Calculated properties

* SrTa4O11 (space group P6322), Sc substituting for Ta (site 1 of 2), 1 in 8: DFT-HSE06 calculated widest gap near the Fermi level 4.695 eV, calculated gap between filled and empty levels 0.246 eV, net spin moment of the cell 2 μB, largest spin moment on one atom 0.353 μB
* CsCoF3 (space group P6_3/mmc, No. 194), (11-20) facet, 12.5-Å-thick slab: r2SCAN+rVV10 magnetic moment 0.6 μB per atom